When GaN (P63mc) is measured, the band gap is 3.3 eV (0 K, direct). B1 gallium(III) nitride was studied in HSE06, where its computed electronic band gap equals 1.90 eV.

Within r²SCAN, Sc₃Zn₃N (space group Fd3̄m) is found to have a computed electronic band gap of 0.00 eV.

Within HSE06, PrCuAsO (space group P4/nmm) (remark: 4f levels left out) is found to have a computed electronic band gap of 0.00 eV.

Sc₈OsAu₂ (space group C2/m) was studied in r²SCANh, where its computed electronic band gap equals 0.00 eV.

FeCo₇ (space group Fm3̄m) was studied in r²SCAN, where its computed electronic band gap equals 0.00 eV.

Within HSE06, CaMn₄O₈ (space group P2₁/c) is found to have a computed electronic band gap of 2.56 eV.

HfSn₂O₆ (space group Pbcn) was studied in DD-r²SCANH with spin-orbit coupling, where its computed electronic band gap equals 5.34 eV.

PtBe4Al (space group F-43m) was studied in r²SCAN, where its computed electronic band gap equals 0.00 eV.